Calculated properties

the aqueous equilibrium [Y(C2H3O2)(H2O)6]²⁺ ⇌ [Y(C2H3O2)(OH)(H2O)5]⁺ + H⁺, ligand, in any protonation state: acetate by DLPNO-CCSD(T)/CBS//B3LYP-D4 plus ωB97M-V/SMD solvation with no outer waters and a literature proton hydration energy (remark: the same calculation in ωB97M-V/SMD missed its lab check; the method's mean absolute error on like measurements is 4.4 log units) → pK_a at 25 °C 8.9